First-principles data

| crystal | symmetry | functional | result |
|---|---|---|---|
| Nb2Co | I4/mcm, tetragonal | r2SCAN | resistivity times mean free path along worst axis 13.2 ×10⁻¹⁶ Ω m² |
| Ag4BrClF2 | Pmmn, orthorhombic | r2SCAN | volume 20.6 Å³ per atom |
| Be3Fe4Si3O12Se | P2, monoclinic | r²SCAN+U shifted to the HSE06 gap | refractive index at 589 nm (at 23° from a) 1.79; refractive index at 589 nm (along b) 1.81; refractive index at 589 nm (at 24° from c) 1.81 |
| FeTa4Se8 | P6_3/mmc, hexagonal | r2SCAN | site moments (Fe) 3.23 μB |